Computed values

* orthorhombic Y2BaTe4 (space group Pnma): r2SCAN+rVV10 electron DOS effective mass 0.54 m0, electron effective density of states (Nc) at room temperature 1e+19 cm^-3, energy separation to the next conduction band 0.21 eV, effective mass of a hole (m*h) 0.53 m0, density of states effective mass of holes 0.82 m0, effective density of states in the valence band at room temperature 1.9e+19 cm^-3
* trigonal GaVHfN (space group P-3m1): r2SCAN main component Vzz of the EFG tensor at Hf 6.52 ×10²¹ V/m², hafnium electric field gradient (EFG) asymmetry parameter 0.00, magnitude of the Hf quadrupole coupling constant 532 MHz, Hf NQR frequency ν_NQR (highest line) 114 MHz, main component Vzz of the EFG tensor at V 1.00 ×10²¹ V/m², vanadium electric field gradient (EFG) asymmetry parameter 0.00